Computed values

## low quartz SiO2(10-10) with 7.6 vicinal silanols per square nanometre, etch step (*O)Si(OH)3 + H2O(g) → *OH + Si(OH)4(g) (H2O breaking the last Si-O back bond; once the site has reacted with 2 H2O), 1.31 nm² cell
r2SCAN+rVV10 results
newly formed O–H bond distance in the product state: 0.98 angstrom